DFT results

Q: What does r2SCAN+rVV10 give for 2H-WSe2 (P63/mmc) with a substitutional Re_W density of 6.7×10²⁰ cm⁻³ (4.17% of the W sublattice) (bulk layered crystal, periodic array of neutral dopants, at the undoped r2SCAN+rVV10 lattice, site symmetry mm2) (remark: not checked against measurements; another form is close in energy, and other methods may prefer it)?
A: The mean linear lattice strain if the cell were freed is -0.004 %, the lattice strain along c if the cell were freed is -0.045 %, the lattice strain perpendicular to c if the cell were freed is 0.017 %, the linear lattice strain per dopant density is -0.06 Å³ and the computed change in the band gap from the dopants' lattice strain alone is -0.002 eV.